Crystal  Space group  System  Theory  Remark  Result
GaAlSb$_{2}$  P$\bar{4}$m2  rhenium atom occupying a gallium lattice site, ordered compound, μ$_{i}$ set to the pure elements  HSE06  a hybrid suits this metal reservoir poorly; not checked against measurements  formation energy with the Fermi level at midgap 3.69 eV; equilibrium charge state for a mid-gap Fermi level 0.00 e; defect formation energy of the +1 charge state for E$_{F}$ at the valence band edge 3.57 eV; defect formation energy of the 0 charge state for E$_{F}$ at the valence band edge 3.69 eV
nickel  Fm$\bar{3}$m  freestanding NW (wire axis ∥ [100], D = 0.48 nm), 6 atoms per period  PBEsol  -  N$_{broken}$/N$_{bulk}$ for bonds no longer than 2.94 Å in the ideal cut 50 %; undercoordinated atom fraction (as cut, before relaxation) 100 %
gaseous TaCl(NH2)  -  name: amidochlorotantalum  G0W0@ωB97X-D3(BJ)//ωB97X-D3(BJ)  not checked against measurements; a ground state's spin is unsure; spin-contaminated  electron binding energy of occupied level 7, numbered downward from the highest with degenerate levels taken together 14.7 eV; electron binding energy of occupied level 8, numbered downward from the highest with degenerate levels taken together 17.2 eV; electron binding energy of occupied level 9, numbered downward from the highest with degenerate levels taken together 24.5 eV; electron binding energy of occupied level 10, numbered downward from the highest with degenerate levels taken together 26.7 eV
Mo  Im-3m  O-O pair (interstitial O), 108-site supercell, 2.53 Å apart, sharing 1 host neighbour, each O beside 5 Mo  r²SCAN  not checked against measurements; the interaction reaches far, so further shells and periodic images may matter  binding energy (positive for attraction) 0.596 eV
reaction Rh(cod)(Cp)* + O* → Rh(cyclo[CH2CH2CHCHCH2CHCHCH])(Cp)* + OH* on Rh(111) precovered with 7.6 O per nm²  -  1.57 nm² cell, cod: 1,5-cyclooctadiene  harmonic transition-state theory on optB88-vdW//rev-vdW-DF2  the same calculation in rev-vdW-DF2 missed its lab check on clean surfaces' barriers; the layer rearranges into a higher form than its reference, and a lower one may exist; the layer has a lower arrangement that the search missed; the search may have missed a lower arrangement of the layer; may be too fast, as any rise to the separated fragments isn't counted  log10 of the forward rate coefficient in s⁻¹ per surface site at 200 °C, for unit coverages of the reactants 5.1; log10 of the forward rate coefficient in s⁻¹ per surface site at 300 °C, for unit coverages of the reactants 6.6; log10 of the forward rate coefficient in s⁻¹ per surface site at 400 °C, for unit coverages of the reactants 7.6
F dopant at the O site of amorphous Ga-Zn-O with cation ratio Ga:Zn = 1:2  -  original O-site coordination: 1 Ga + 2 Zn at 1.77, 1.90 and 1.96 Å, respectively  HSE06  a learned potential made the glass; not checked against measurements; one site in one model  Fermi level, counted upwards from the conduction band minimum, at which the ion takes two electrons and parts into a neutral O vacancy and a distant ion (charge +1) -0.07 eV
hydroxylated MgO(111) surface (13.1 bridging OH per nm²) after substitution of 3.3 OH per nm² with Br  -  reaction OH(surface) + 1/2 Br2(g) → Br(surface) + 1/2 O2(g) + 1/2 H2(g), lateral cell area of 0.92 nm²  r2SCAN+rVV10  not checked against measurements  avg. reaction energy, zero to current coverage 1.85 eV
a-InZnO (In:Zn = 2:1)  -  O atom (bonded to 3 In and 1 Zn; 2.87 Å from the defect) at an O vacancy holding one H (charge +1; as H on metal; the missing O was bonded to 3 In and 1 Zn; nearest metals In at 2.3 Å, In at 2.4 Å, In at 2.4 Å, Zn at 2.7 Å and In at 2.9 Å)  LAK on r2SCAN geometries  such values missed their lab check; a learned potential made the glass; the structure isn't a minimum in HSE06; includes a lasting rearrangement of the glass  ¹⁷O quadrupole coupling constant (C_Q) -3.00 MHz
gas-phase silylation Ni(Me-amd)2 + SiH4 → Ni(Me-amd)(SiH3) + HMe-amd  -  HMe-amd: N,N'-dimethylacetamidine, Me-amd: N,N'-dimethylacetamidinate  PW6B95-D3(BJ)//ωB97X-D3(BJ)  not checked against measurements; the saddle lies below the separated products  activation enthalpy at 298 K relative to the separated reactants on the triplet surface 84.6 kJ mol⁻¹
perovskite BaTiO3 with 4 Sr for Ba and 4 Hf for Ti in 8 formula units  -  one quasi-random cell, stress-free, space group P1, pseudocubic axes a ≤ b ≤ c  PBEsol  not checked against measurements  unit-cell dimension a 4.025 angstrom; b lattice parameter 4.042 angstrom; c lattice parameter 4.044 angstrom; V$_{f}$.u. 65.80 Å^3; average bond angle at the anions bridging octahedra 168.1 degrees; largest cell-angle deviation Δθ$_{max}$ from 90° 0.1 degrees
amorphous Ga2O3  -  Ga atom (bonded to 4 O; 3.57 Å from the defect) at an O vacancy (charge +2; the missing O was bonded to 3 Ga; nearest metals Ga at 2.2 Å, Ga at 2.5 Å, Ga at 2.5 Å, Ga at 3.0 Å and Ga at 3.6 Å)  r²SCAN  such values missed their lab check; a learned potential made the glass  ⁷¹Ga QCC (C_Q) 19.2 MHz; η (EFG) 0.89
4H-silicon carbide  -  titanium atom occupying a silicon lattice site adjacent to the oxygen interstitial, 4H polytype, charge 0, on the C site with 4 Si at 1.88 to 1.90 Å and the Si site with 4 C at 1.88 to 1.89 Å, atom: O with 1 C at 1.41 Å, 1 Si at 1.62 Å and 1 Ti at 1.91 Å, part of the defect  r2SCAN ΔSCF  such values missed their lab check  O 1s core-level binding energy shift relative to substitutional O on the C site in charge state +2 -1.53 eV; O 1s initial-state CLS vs. O_C (q = +2) -2.28 eV; core-hole screening contribution to the O 1s binding-energy shift with respect to substitutional O_C with charge +2 0.75 eV
bare hexagonal La$_{2}$O$_{3}$(0001)  -  band of the La-O stretch of O bonded to La and Mo (mixed with the antisymmetric La-O stretch of O bonded to three La and Mo; the lower in wavenumber of 2 such; 2 modes per cell) at the reacting site after the step MoO2Cl2 → MoO2Cl* + Cl*, lateral cell size 1.2 nm²  r2SCAN+rVV10  the product may have lower forms  avg. bond length (stretching bonds) 2.432 angstrom; k$_{∥}$ (Cartesian, interatomic, along the bond) 3.0 eV/Å²; contrib. of named motion to band 75 %
Ru  P63/mmc  Mn-Mn pair (Mn on Ru's site), 96-site supercell, 2.67 Å apart, on lattice sites 2.65 Å apart, sharing 4 host neighbours, antiparallel moments  r²SCAN  not checked against measurements; the functionals find different magnetic states; this functional magnetizes the host in some of these cells, perhaps spuriously  E_↑↑ − E$_{current}$ 0.153 eV
surface reaction cyclo[C(CHCH)CCCHCH]* → CHCHCCHCHCC* on a NiAl(100) surface terminated by Al  -  -  r2SCAN+rVV10//rev-vdW-DF2  the same calculation in rev-vdW-DF2 missed its lab check  E$_{a}$ from the adsorbed reactant 1.84 eV
a-InGaO (In:Ga = 3:1)  -  Ga atom (bonded to 4 O at 1.83 to 1.89 Å), defect-free, melt-quenched sample 8  r²SCAN  such values missed their lab check; a learned potential made the glass  ⁷¹Ga QCC (C_Q) 25.0 MHz; η (EFG) 0.22
H-saturated Si(100)-2×1 (two H per dimer, one on each Si)  -  reaction Si-H* + Al(OMe)3 → Si-Al(OMe)2* + MeOH (ligand exchange on a hydrogen-ended surface), periodic cell with a 1.18 nm² cross section  rev-vdW-DF2//r2SCAN+rVV10  not checked against measurements  pre-reaction adsorption energy (negative = energetically favorable) -0.59 eV; final-state energy with the by-product desorbed, referenced to the isolated reactants 0.53 eV; reaction energy ΔE from non-interacting reactants to adsorbed products, desorption not included -0.57 eV; energy of desorption of the volatile reaction product 1.10 eV
bare Ta(110) surface  -  ordered monolayer of the phosphonic acid C7H9O3P (R-PO(OH)2 → RPO3H* + ½ H2, R = benzyl), molecular coverage 4.35 nm⁻², 2 per periodic cell  r2SCAN+rVV10 on rev-vdW-DF2 geometries  this kind of calculation missed its lab check; such changes were mostly too negative  work function shift relative to the uncoated surface -2.57 eV
a-InGaO (In:Ga = 1:1)  -  Ga atom (neighbours O at 1.88, 1.91, 1.98 and 1.99 Å; H at 1.69 Å; nearest metal Ga at 2.89 Å; 1.69 Å from the defect) at an O vacancy with one H 4.3 Å away (charge -1; as H on metal; the missing O was bonded to 1 In and 2 Ga; the metals nearest to the vacant site are Ga at 1.6 Å, Ga at 1.7 Å, In at 1.8 Å, Ga at 2.7 Å and Ga at 4.2 Å)  LAK on r2SCAN geometries  such values missed their lab check; a learned potential made the glass; metals trap two of the electrons, and in HSE06 such forms are almost never as stable as charge +1  ⁷¹Ga QCC (C_Q) 20.0 MHz; η (EFG) 0.84
an intermediate of the gas-phase oxidative addition Ru(CH2CHCH2)2 + N2H4 → Ru(CH2CHCH2)2(NH2)2  -  singlet, with both the old and the new bonds  ωB97X-D3(BJ)  -  length of the nitrogen–nitrogen bond that breaks during the reaction 1.45 angstrom; Mayer bond index of the scissile N–N bond 1.01; separation of the ruthenium and nitrogen atoms between which the reaction forms a bond 2.19 angstrom; Ru-N Mayer bond order (bond formed by the reaction) 0.25
a free-standing (111) film of 6 cation layers cut from polar orthorhombic (Pca21) HfO2  -  polar axis c, with 1 × (OH⁻ added on the positive face and H⁺ added on the negative face), doped with 1 Al for Hf and 1 interstitial H per 45 Å² cell, dopants in the outermost cation layer at the polarization's negative face  r2SCAN on r2SCAN+rVV10 geometries  not checked against measurements; includes a lasting rearrangement of the host  Al doping energy ΔE with uptake of corundum Al2O3 and H$_{2}$O and release of m-HfO$_{2}$ -0.185 eV per Al
Sr substituting for Hf paired with an O vacancy at the 180° domain wall on (100) in polar orthorhombic (Pca2₁) Hf$_{0.5}$Zr$_{0.5}$O$_{2}$  -  tetragonal pattern reversed, polar layers in registry, cation order in alternating planes along c, q = 0, defect at (0, 0, 0) and (0.25, -0.25, 0.25) in fractional coordinates of the non-polar parent cell, CN = 3 O site, 51 Å² of wall per defect, O goes through the cation plane during motion  LDA on r2SCAN+rVV10 geometries  not checked against measurements  domain-wall propagation barrier in the absence of the defect, at equal wall area 0.138 eV
gallium interstitial close to the amorphous HfO$_{2}$/amorphous In$_{3}$GaZn$_{2}$O$_{8}$ interface  -  7.0 Å into the amorphous In3GaZn2O8 from interface 2, bonded to 4 O at charge +3, Fermi level at the VBM of amorphous In3GaZn2O8, against α-Ga  HISS  one site in one model; a hybrid's energy for a metal is a doubtful reference; not checked against measurements  ΔH$_{f}$ (q = +3) -9.01 eV
O on the N site at the 180° domain boundary on the (11$\bar{2}$0) plane in wurtzite GaN  -  armchair IDB, q = +1, 114 Å² of boundary per defect  r2SCAN+rVV10  -  shortest bond length of O at its most favourable position at the domain wall 1.96 angstrom; AIM charge of O (Bader partitioning) at its optimal site at the domain wall -1.36 e; minimum O bond length in the lower-energy domain 2.02 angstrom; net atomic charge of O from Bader analysis, preferred domain -1.35 e
amorphous In-Ga oxide (In:Ga = 2:1)  -  In atom (bonded to 6 O; 3.52 Å from the defect) at interstitial H (charge +1; as a hydroxyl; nearest metals In at 2.6 Å, Ga at 2.6 Å, In at 2.7 Å, In at 2.8 Å and In at 3.5 Å)  r²SCAN  such values missed their lab check, which had only other elements; a learned potential made the glass  C_Q(¹¹⁵In) 309 MHz; η (EFG) 0.78
amorphous InGaZnO_x (In/Ga/Zn molar ratio 3/2/1)  -  In atom (bonded to 5 O; 2.45 Å from the defect) at interstitial H (charge +1; as a hydroxyl; nearest metals Zn at 2.3 Å, In at 2.4 Å, In at 2.6 Å, In at 2.7 Å and In at 3.5 Å)  LAK on r2SCAN geometries  such values missed their lab check, which had only other elements; a learned potential made the glass  C_Q(¹¹⁵In) 154 MHz
zinc-blende SiGe  -  silver atom occupying a silicon lattice site, atomically ordered alloy, net magnetization 2 μB/cell (q = -1), 1 μB/cell (q = -2)  DD-r2SCAN  the spin is unsure; such values missed their lab check  vertical optical emission energy, conduction band to defect, charge -1 before capture 0.13 eV; vertical electron photoionization energy of the defect in charge state -2 0.33 eV; photon energy of vertical emission on hole capture at charge -2, if radiative 0.77 eV; vertical absorption energy for exciting a valence band electron to the defect at charge -1 0.96 eV
zircon-type hafnium silicate  -  nitrogen atom occupying an oxygen lattice site adjacent to a nitrogen atom occupying an oxygen lattice site, charge +1, spin 1/2, about C1 symmetry, nucleus: Hf with 7 O at 2.09 to 2.28 Å and 1 N at 2.39 Å, 3.27 Å from the atom with the most spin  HSE06  a lower, rearranged state exists; the isotropic part lacks core polarization  hafnium-177 hyperfine interaction tensor eigenvalue closest to zero 37.2 MHz; principal component of A(¹⁷⁷Hf) with the second-largest magnitude 37.6 MHz; ¹⁷⁷Hf principal hyperfine coupling constant (largest in magnitude) 53.0 MHz
short-circuited Pt/o-Hf$_{0.5}$Zr$_{0.5}$O$_{2}$/Pt heterostructure (polar Pca2_1 phase, all layers (111)-oriented)  -  6 cation planes thick, ordered alloy, fcc Pt strained to fit the film, abrupt single-domain model, polarization counted from cubic fluorite, with 1/2 H added for each outermost cation at its top interface, at the top electrode  PBEsol on r2SCAN+rVV10 geometries  the same calculation in r2SCAN+rVV10 missed its lab check; an electrode reconstructed; includes any change in the interface's bonding  ΔΦ$_{B}$ for electrons (P away from electrode − P toward electrode) -0.08 eV
the gas-phase addition OsO4 + HF → OsO3(OH)F  -  -  transition-state theory with Eckart tunneling on CCSD(T)//ωB97X-D3(BJ)  not checked against measurements; may be far slower at low pressure; its basis overbinds saddles with such heavy atoms, so the barrier is probably too low  log10 of the bimolecular rate constant in cm³/(molecule·s) at 100 °C (high-pressure limit) -25.7; log10 of the bimolecular rate constant in cm³/(molecule·s) at 200 °C (high-pressure limit) -23.0; log10 of the bimolecular rate constant in cm³/(molecule·s) at 300 °C (high-pressure limit) -21.1; log10 of the bimolecular rate constant in cm³/(molecule·s) at 400 °C (high-pressure limit) -19.8
third transition state in the aqueous cleavage of the Si-Si bond of Si(OH)F-Si on an edge of a ten-atom cage cut from silicon and capped with H, as on a (100) face (a cluster model of silicon) by HF with H3O⁺  -  3 further explicit waters, etchant at 1 mol/L, its parts already together, associative path; at this point: 2 H transfers  ωB97M-V/SMD//B3LYP-D4  -  charge of the central Si in Knizia's intrinsic atomic orbital scheme 1.64 e; IAO charge on the leaving Si -0.32 e
aqueous-phase process [Ga(H$_{2}$O)$_{6}$]³⁺ + C$_{6}$H$_{6}$NO$_{6}$³⁻ → [Ga(C$_{6}$H$_{6}$NO$_{6}$)(H$_{2}$O)$_{2}$] + 4 H$_{2}$O  -  ligand, in any protonation state: nitrilotriacetate  r2SCAN-D4/SMD//B3LYP-D4 with no outer waters  the same calculation in ωB97M-V/SMD missed its lab check; the method's mean absolute error on like measurements is 10.1 log units  log₁₀ K$_{bind}$ (25 °C) 48.4